Computed values

Task: estimate the r2SCAN+rVV10 result for the reaction MoCl5 → MoCl4* + Cl* at a full inhibitor layer of pentanenitrile (bound by BuCN → C5H8N* + ½ H2; 2.8 per nm²), less one molecule per cell, on bare TiN(100) (1.78 nm² cell) (remark: an unconfirmed saddle; its electronic state is in doubt).
Answer: reacting Mo···Cl separation at the transition state 3.22 Å and reacting Cl···Ti separation at the transition state 2.52 Å